Computed values

Cu [Fm-3m, #225], substitutional Au on the Cu site at the 1/2⟨110⟩ 60° dislocation, b = 1/2⟨110⟩, ξ ∥ ⟨110⟩, (111) glide plane, defect repeated periodically every 7.6 Å along the line
functional: GGA-PBEsol
d$_{NN}$(Au) in the bulk: 2.57 angstrom
Löwdin partial charge of Au in bulk material: 0.14 e

Al [Fm-3m, #225], substitutional Au (Al site) at the 1/2⟨110⟩ dislocation of edge character, b = 1/2⟨110⟩, ξ ∥ ⟨112⟩, (111) glide plane, defect repeated periodically every 9.8 Å along the line
functional: GGA-PBEsol
d$_{NN}$(Au) in the bulk: 2.84 angstrom
Löwdin partial charge of Au in bulk material: 0.76 e

Ir [Fm-3m, #225], substitutional Au on the Ir site at the 1/2⟨110⟩ 60° dislocation, b = 1/2⟨110⟩, ξ ∥ ⟨110⟩, (111) glide plane, defect repeated periodically every 8.1 Å along the line
functional: GGA-PBEsol
d$_{NN}$(Au) in the bulk: 2.74 angstrom
Löwdin partial charge of Au in bulk material: 0.54 e